Simulation summary

According to MACE-MPA-0 (machine-learned potential), the Cr_{Co} defect in L21 Co2FeGe (1/16 substitution) has a substitution energy of 0.55 eV. At the r2SCAN level, the (100) surface of InAl5As6 (C2) (18.3 Å film) shows an ionization potential of 5.54 eV.